{"formula": "(010)-oriented FeB-type YNi surface", "case": "10.3 Å film", "xc": "PBEsol", "remark": "doubtful: it includes the strain energy of another functional's geometry", "surface energy per unit area [J/m2]": 1.43}
{"formula": "Zn5SeTe4", "sg": "I-4", "case": "(100) surface, 18.9 Å film", "xc": "PBE", "remark": "doubtful: it includes the strain energy of another functional's geometry", "surface energy per unit area [J/m2]": 0.50}
{"formula": "CuZr2", "sg": "I4/mmm", "case": "(110) surface, 4.5 Å film", "xc": "MS2", "remark": "doubtful: it includes the strain energy of another functional's geometry", "surface energy per unit area [J/m2]": 1.90}
{"formula": "(11-20)-oriented ordered Cd0.5Zn0.5Se surface", "sg": "#156", "case": "4.1 Å film", "xc": "rev-vdW-DF2", "remark": "doubtful: it includes the strain energy of another functional's geometry", "surface energy per unit area [J/m2]": 0.34}
{"formula": "(100)-oriented ordered Ta0.5Nb1.5VC3 surface", "sg": "#12", "case": "9.2 Å film", "xc": "PBEsol", "surface energy per unit area [J/m2]": 3.25}
{"formula": "(11-20)-oriented ordered Ga0.5Al0.5Sb surface", "sg": "#160", "case": "8.8 Å film", "xc": "RPBE", "remark": "doubtful: it includes the strain energy of another functional's geometry", "surface energy per unit area [J/m2]": 0.40}
{"formula": "(10-10)-oriented hexagonal close-packed Pb surface", "case": "17.9 Å film", "lab value": "Pb (Fm-3m): mean surface energy = 0.56 J/m² (generally measured just below the melting point)", "xc": "PBEsol", "surface energy per unit area [J/m2]": 0.39}
{"formula": "(110)-oriented ordered Sc0.5In0.5N surface", "sg": "#123", "case": "4.6 Å film", "xc": "PBEsol", "surface energy per unit area [J/m2]": 1.03}